First-principles data

* CoBiSbO6 (P42nm, no. 102): r2SCAN+U Co quadrupolar coupling magnitude 118 MHz, frequency of the uppermost Co NQR line 25.2 MHz, Sb-site Vzz -5.60 ×10²¹ V/m², (Vxx − Vyy)/Vzz at the Sb site 0.52, Sb quadrupolar coupling magnitude 73.5 MHz, frequency of the uppermost Sb NQR line 21.1 MHz
* Sr2Ag7In12 (P-6): r2SCAN meta-GGA ΔHf -0.20 eV/atom
* ZnCaSi (P63/mmc, no. 194): r2SCAN meta-GGA resistivity × MFP, worst axis 94.1 ×10⁻¹⁶ Ω m²
* IrNiHf2 (P21/m, no. 11): r2SCAN meta-GGA absorptive part of the interband relative permittivity at 3 eV 13, absorptive part of the interband relative permittivity at 5 eV 12